Calculated properties

Rb2PbPuBr8 (P2/m) by r2SCAN+rVV10 → total magnetic moment per atom 0.3 μB/atom
Tl4Ce3ScS8 (R-3m) by r2SCAN+rVV10 → total magnetic moment per atom 0.2 μB/atom
Ni2PaRuO8 (Cmmm) by r2SCAN+U → total magnetic moment per atom 0.2 μB/atom
Co11Ni4 (P4_2/mnm) by DFT (r2SCAN) → total magnetic moment per atom 1.5 μB/atom
Sc2Mn2Si2C (I4/mmm) by DFT (r2SCAN) → total magnetic moment per atom 0.0 μB/atom
Ca4MnO5 (I4/m) by r2SCAN+U → total magnetic moment per atom 0.0 μB/atom
LuMg2Cr3S8 (R-3m) by DFT (r2SCAN) → total magnetic moment per atom 0.0 μB/atom
Hf8MnPt2 (C2/m) by DFT (r2SCAN) → total magnetic moment per atom 0.0 μB/atom